Simulation summary

* Ge1 Hf1 O8 Si2 (I-4m2), +1.6% biaxial strain in the (001) plane: MACE-MPA-0+D3(BJ) (machine-learned potential) energy relative to the unstrained cell 6.098 meV/atom, mean in-plane stress, positive in tension 5.770 GPa
* Ba1 Se3 (P-42_1m), +3% uniaxial strain along [100], other dimensions held: PET-OMat-S (machine-learned potential) energy relative to the unstrained cell 3.683 meV/atom, uniaxial stress, positive in tension 1.263 GPa
* Al1 Mo6 Pt1 (Pm-3), +2% uniaxial strain along [001], other dimensions held: SevenNet-0 (machine-learned potential) energy relative to the unstrained cell 8.199 meV/atom, uniaxial stress, positive in tension 8.222 GPa
* Cd4 Se3 Te1 (P3m1), +2.4% biaxial strain in the (0001) plane: bond-order (force field) energy relative to the unstrained cell 8.397 meV/atom, mean in-plane stress, positive in tension 1.887 GPa
* Ge1 O4 Ti1 (P-42_1m), -1.5% biaxial strain in the (001) plane: DFT (r2SCAN) energy relative to the unstrained cell 6.002 meV/atom, mean in-plane stress, positive in tension -6.204 GPa
* Cs2 Ni1 O2 (I4/mmm), -2.4% biaxial strain in the (001) plane: SevenNet-l3i5+D3(BJ) (machine-learned potential) energy relative to the unstrained cell 3.997 meV/atom, mean in-plane stress, positive in tension -1.024 GPa
* In1 P1 S4 (I-4), +2% biaxial strain in the (001) plane: DFT (PBE) energy relative to the unstrained cell 0.933 meV/atom, mean in-plane stress, positive in tension 0.324 GPa
* NaCl-type HfC, -2% uniaxial strain along [001]: PET-MAD-S 1.6 (machine-learned potential) energy relative to the unstrained cell 7.698 meV/atom, uniaxial stress, positive in tension -10.23 GPa
* Ag2 Co1 Cu5 (P3m1), -2.25% uniaxial strain along [1-100], other dimensions held: EAM (force field) energy relative to the unstrained cell 3.370 meV/atom, uniaxial stress, positive in tension -3.679 GPa
* Ba4 O15 Pb1 Sn5 (P4/mmm), +4.5% shear strain between [100] and [001]: DFT (LDA) energy relative to the unstrained cell 8.118 meV/atom, shear stress 4.269 GPa
* As2 In6 P3 Sb1 (P-4m2), -3.6% uniaxial strain along [110], other dimensions held: GFN1-xTB (tight binding) energy relative to the unstrained cell 8.829 meV/atom, uniaxial stress, positive in tension -2.824 GPa
* Ga1 Te1, two-dimensional crystal, -1.2% biaxial strain in its plane: DFT (PBE) energy relative to the unstrained cell 2.386 meV/atom, mean in-plane stress, positive in tension -0.884 N/m
* S6 Se1 Sn2 Ta1 Te1 V1 (P3m1), +2.4% biaxial strain in the (0001) plane: DFT (r2SCAN) (remark: doubtful: it includes the strain energy of another functional's geometry) energy relative to the unstrained cell 21.94 meV/atom
* Ge1 O6 Si2 (C2), +1% biaxial strain in the (001) plane: DFT (PBE) energy relative to the unstrained cell 0.447 meV/atom, mean in-plane stress, positive in tension 0.750 GPa
* Cd1 Mg2 O4 Zn1 (P-4m2), +2% uniaxial strain along [110], other dimensions held: RPBE energy relative to the unstrained cell 2.154 meV/atom, uniaxial stress, positive in tension 2.522 GPa
* Co8 Nb1 Ti3 (R3m), -3% biaxial strain in the (11-20) plane: MACE-MPA-0 (machine-learned potential) energy relative to the unstrained cell 22.37 meV/atom, mean in-plane stress, positive in tension -9.891 GPa
* 19H-SiC, +1.2% biaxial strain in the (0001) plane: CHGNet 0.3.0+D3(BJ) (machine-learned potential) energy relative to the unstrained cell 3.044 meV/atom, mean in-plane stress, positive in tension 3.902 GPa
* Ge1 O4 Sn1 (Cmmm), +3% uniaxial strain along [001], other dimensions held: rigid-ion Morse (force field) energy relative to the unstrained cell 13.13 meV/atom, uniaxial stress, positive in tension 12.74 GPa
* Hf2 O8 Ti1 V1 (P2), +1.2% uniaxial strain along [010]: MACE-MPA-0 (machine-learned potential) energy relative to the unstrained cell 0.877 meV/atom, uniaxial stress, positive in tension 1.821 GPa
* MgZn2O3 (P3m1), +0.75% biaxial strain in the (0001) plane: rigid-ion Morse (force field) energy relative to the unstrained cell 0.636 meV/atom, mean in-plane stress, positive in tension 1.138 GPa
* Al1 Co2 Cr1 (Fm-3m), +1.5% biaxial strain in the (111) plane: DFT (PBEsol) (remark: doubtful) energy relative to the unstrained cell 7.231 meV/atom
* Cu (Fm-3m), +3% uniaxial strain along [111], other dimensions held: EAM (force field) energy relative to the unstrained cell 7.996 meV/atom, uniaxial stress, positive in tension 6.980 GPa
* N1 Tb1 (Fm-3m), -1.6% uniaxial strain along [111]: PET-OMat-S (machine-learned potential) energy relative to the unstrained cell 3.371 meV/atom, uniaxial stress, positive in tension -4.435 GPa
* Ge1 O4 Si1 (Cmmm), +2.4% biaxial strain in the (001) plane: PET-OMAD-S (machine-learned potential) energy relative to the unstrained cell 12.26 meV/atom, mean in-plane stress, positive in tension 8.877 GPa